| Compound | System | Theory | Remark | Direct multiphonon capture cross-section at 300 K (electron capture at charge -2) [cm²] |
|---|---|---|---|---|
| rutile (titania) | copper atom occupying a titanium lattice site, μ_tot(q = -2) = 1 μB, μ_tot(q = -3) = 0 μB | HISS + one-dimensional multiphonon theory with HSE06 coupling | the carrier changes its orbital on the way; depends on the cell's size; other routes probably dominate; such values missed their lab check badly, and real capture can be far faster | 1.3e-17 |